Crystal & Symmetry & System & Method & Result \\
\hline
ZnSiN2 & R3m & -1.2% biaxial strain in the (0001) plane & PBEsol & frequency of the lowest Γ-point optical mode (negative values denote imaginary frequencies) 161.8 cm^-1 \\
LiSbS2 & R-3m & +1% strain applied along the [11-20] axis & PBEsol & volume per atom 19.9 Å3/atom \\